trigonal tantalum disilicide [P3$_{1}$12, trigonal], substitutional vanadium impurity at the Si site, substituted fraction x = 1/18
functional: SevenNet-l3i5 (machine-learned potential)
substitution energy: 1.0 eV

tetragonal CsCl$_{2}$ [I4/mmm, tetragonal], substitutional Ba impurity at the Cs site (Ba$_{Cs}$), substituted fraction x = 1/10
functional: r2SCAN+D4
remark: doubtful: the cell's symmetry or starting geometry may have kept it from a lower structure
substitution energy: -2.9 eV

tetragonal molybdenum digermanide, substitutional Sr impurity at the Mo site (Sr$_{Mo}$), substituted fraction x = 1/9
functional: MACE-MPA-0 (machine-learned potential)
substitution energy: 2.2 eV

wolframite InTaO4 [P2/c], Ir substituting for Ta, 1 in 4
functional: DFT-LDA
remark: doubtful: it includes the strain energy of another functional's geometry
substitution energy: 8.8 eV

tetragonal SrMg$_{2}$PtGe [I4mm, tetragonal], substitutional Ag impurity at the Mg site (Ag$_{Mg}$), substituted fraction x = 1/10
functional: MACE-MPA-0 (machine-learned potential)
substitution energy: 0.6 eV

tetragonal V$_{2}$Se [P4/nmm, tetragonal], substitutional Br impurity at the Se site (Br$_{Se}$), substituted fraction x = 1/8
functional: r2SCAN+rVV10
substitution energy: 0.8 eV

RbK2I3 [Immm, orthorhombic], point defect Sr_K, substitution level 1/10
functional: r2SCAN+SOC
remark: doubtful: it includes the strain energy of another functional's geometry
substitution energy: 1.4 eV

tetragonal RbLiTe [P4/nmm, tetragonal], substitutional Ba impurity at the Rb site (Ba$_{Rb}$), substituted fraction x = 1/16
functional: AM05
remark: doubtful: it includes the strain energy of another functional's geometry
substitution energy: 0.5 eV

B3As2Sb [I-4m2], Sn substituting for As, 1 in 10
functional: DFT (r2SCAN)
substitution energy: 1.7 eV

monoclinic VMo$_{3}$Ge$_{5}$Si$_{3}$ [Pm, monoclinic], substitutional Sb impurity at the Ge site (Sb$_{Ge}$) (site 1 of 5), substituted fraction x = 1/10
functional: hybrid DFT (HSE06)
substitution energy: 0.2 eV

trigonal Rh$_{2}$NiZn$_{3}$ [P$\bar{3}$m1, trigonal], substitutional Al impurity at the Zn site (Al$_{Zn}$) (next to 1 Ni, 7 Rh and 6 Zn), substituted fraction x = 1/18
functional: PET-MAD-S 1.6 (machine-learned potential)
substitution energy: -1.5 eV

Cu2SnTe3 [Imm2], Hg substituting for Cu, 1 in 10
functional: DFT-LDA
remark: doubtful: it includes the strain energy of another functional's geometry
substitution energy: 0.3 eV

hexagonal TaNb$_{2}$MoS$_{8}$ [P$\bar{6}$m2, hexagonal], substitutional Sb impurity at the Ta site (Sb$_{Ta}$), substituted fraction x = 1/4
functional: DFT-LDA
remark: doubtful: it includes the strain energy of another functional's geometry
substitution energy: 4.9 eV

cubic Nb$_{3}$Ru [Fm$\bar{3}$m, cubic], substitutional Hf impurity at the Nb site (Hf$_{Nb}$) (next to 8 Nb), substituted fraction x = 1/24
functional: r2SCAN+D3(BJ)-ATM
substitution energy: 0.6 eV

monoclinic Zr$_{2}$AuAl$_{2}$ [C2/m, monoclinic], substitutional Cd impurity at the Au site (Cd$_{Au}$), substituted fraction x = 1/6
functional: DFT (r2SCAN)
substitution energy: 1.4 eV

rhombohedral CaGeTe$_{2}$ [R$\bar{3}$m, rhombohedral], substitutional As impurity at the Te site (As$_{Te}$), substituted fraction x = 1/14
functional: AM05
remark: doubtful: it includes the strain energy of another functional's geometry
substitution energy: 1.3 eV

orthorhombic SrCaHgP$_{2}$ [Cmc2$_{1}$, orthorhombic], substitutional Ba impurity at the Sr site (Ba$_{Sr}$), substituted fraction x = 1/6
functional: DFT (PBEsol)
substitution energy: 0.0 eV

InSb$_{2}$S$_{4}$F, substitutional Mg impurity at the Sb site (Mg$_{Sb}$) (5-fold site) in a sheet, substituted fraction x = 1/8
functional: SevenNet-l3i5 (machine-learned potential)
substitution energy: -2.0 eV

cubic CaSiO3 perovskite [Pm-3m], Re substituting for Si, 1 in 8
functional: vdW-DF2
substitution energy: 4.4 eV

tetragonal Cd$_{2}$HgZnTe$_{4}$ [P$\bar{4}$2m, tetragonal], substitutional In impurity at the Zn site (In$_{Zn}$), substituted fraction x = 1/4
functional: DFT (r2SCAN)
substitution energy: 1.0 eV

TiTaAlC [P-6m2], Mn substituting for Ti, 1 in 8
functional: DFT (r2SCAN)
substitution energy: 1.8 eV

GeBi4STe6 [P-3m1], Sb substituting for Bi (next to 6 Te), 1 in 12
functional: vdW-DF-cx
remark: doubtful: it includes the strain energy of another functional's geometry
substitution energy: 0.2 eV

tetragonal Mn$_{2}$CoAl$_{3}$ [P4/mmm, tetragonal], substitutional Cd impurity at the Al site (Cd$_{Al}$) (12-fold site), substituted fraction x = 1/12
functional: MACE-MPA-0 (machine-learned potential)
substitution energy: 1.7 eV

cubic dimagnesium carbide [Fm$\bar{3}$m, cubic], substitutional Cd impurity at the Mg site (Cd$_{Mg}$), substituted fraction x = 1/32
functional: DFT (PBEsol)
substitution energy: 1.1 eV

orthorhombic Sr$_{3}$GeO [Imma, orthorhombic], substitutional As impurity at the Ge site (As$_{Ge}$), substituted fraction x = 1/8
functional: DFT-LDA
remark: doubtful: it includes the strain energy of another functional's geometry
substitution energy: -0.8 eV

triclinic Cr$_{3}$Se$_{4}$ [P$\bar{1}$, triclinic], substitutional vanadium impurity at the Cr site (site 1 of 2), substituted fraction x = 1/12
functional: DFT (PBEsol)
substitution energy: -0.7 eV

monoclinic AgAlSe$_{2}$O$_{8}$ [C2/m, monoclinic], substitutional In impurity at the Al site (In$_{Al}$), substituted fraction x = 1/4
functional: SevenNet-0+D3(BJ) (machine-learned potential)
substitution energy: 3.7 eV

cubic BaZrO3 [Pm-3m], Rh substituting for Zr, 1 in 7
functional: DFT (r2SCAN)
remark: doubtful: two programs disagree under PBEsol
substitution energy: 8.9 eV

orthorhombic In$_{5}$Al$_{3}$Sb$_{8}$ [Amm2, orthorhombic], substitutional Sn impurity at the Sb site (Sn$_{Sb}$) (site 4 of 6), substituted fraction x = 1/16
functional: PET-OMat-S (machine-learned potential)
substitution energy: 0.7 eV

rhombohedral SnGeSi$_{3}$ [R$\bar{3}$m, rhombohedral], substitutional Bi impurity at the Sn site (Bi$_{Sn}$), substituted fraction x = 1/6
functional: PET-MAD-S 1.6 (machine-learned potential)
substitution energy: 0.9 eV

hexagonal BaGaGe [P6$_{3}$/mmc, hexagonal], substitutional La impurity at the Ba site (La$_{Ba}$) (site 2 of 2), substituted fraction x = 1/12
functional: SOGGA11
remark: doubtful: it includes the strain energy of another functional's geometry
substitution energy: -0.4 eV

tetragonal Ni$_{4}$AuAl$_{3}$ [P4/mmm, tetragonal], substitutional In impurity at the Al site (In$_{Al}$) (site 1 of 3), substituted fraction x = 1/12
functional: DFT (r2SCAN)
substitution energy: 1.8 eV